{"formula": "melt-quenched amorphous InGaZnO4 (quench rate 270 K/ps)", "case": "In atom (bonded to 5 O at 2.10 to 2.17 Å), no defects, quench #1", "xc": "HSE06 on r2SCAN geometries", "remark": "such values missed their lab check, which had only other elements; a learned potential made the glass; the sign means little, as η is near 1", "¹¹⁵In NMR quadrupolar coupling parameter C_Q [MHz]": -151}